First-principles data

Crystal, Space group, Case, Functional, Result
orthorhombic Ge2LaTi (001), "Cmcm, No. 63", 8.3 Å thick film, DFT-PBEsol, DOS within ~0.2 eV of EF 1.103 states/eV per atom
CoAl, R-3m, "(10-11) surface, 9.3 Å film", DFT-PBE, DOS within ~0.2 eV of EF 0.676 states/eV per atom; largest local spin magnetic moment μ_spin 1.380 μ_B
orthorhombic BaSi (100), "Cmcm, No. 63", 9.9 Å thick film, DFT-PBE, DOS within ~0.2 eV of EF 0.729 states/eV per atom
orthorhombic PtRu3 (100), "Imm2, No. 44", 8.1 Å thick film, DFT (LDA), DOS within ~0.2 eV of EF 1.463 states/eV per atom